When AgCeRbS₃ (Cmcm, orthorhombic) is calculated with r²SCAN+rVV10, the hole mass (along a) is 1.1 m_e, the hole mass (along c) is 2.3 m_e and the hole mass (along b) is 3.5 m_e. We ran r²SCAN+rVV10 on AuSbS₂ (C2/c, monoclinic) and found that its hole mass (at 15° from [10−1]) is 0.72 m_e, its hole mass (along b) is 0.90 m_e and its hole mass (at 24° from [101]) is 2.1 m_e. We ran r²SCAN+rVV10 on CdRb₂Cs₂P₂ (R3̄m, rhombohedral) and found that its hole mass (in the ab plane) is 2.1 m_e and its hole mass (along c) is 21 m_e. When C₁₃H₁₃N₃O₅ (P1̄, triclinic) is calculated with r²SCAN+rVV10, the hole mass (at 7° from [11−1]) is 4.8 m_e and the hole mass (at 23° from the normal to the bc plane) is 6.3 m_e. When 2H-LaBr2 (P63/mmc) is calculated with r²SCAN+rVV10, the hole mass (in the ab plane) is 0.84 m_e. When CoH₂Br₂ (C2/m, monoclinic) is calculated with r²SCAN+U+rVV10, the hole mass (along a) is 1.5 m_e and the hole mass (along b) is 1.6 m_e. We ran r²SCAN+rVV10 on AlAuSe₂ (P4₂/m, tetragonal) and found that its hole mass (in the ab plane) is 1.0 m_e and its hole mass (along c) is 0.43 m_e. When V₂MnSe₂S₂ (C2/m, monoclinic) is calculated with DFT-r2SCAN, the hole mass (at 3° from c) is 0.52 m_e, the hole mass (along b) is 1.6 m_e and the hole mass (at 3° from the normal to the bc plane) is 1.6 m_e.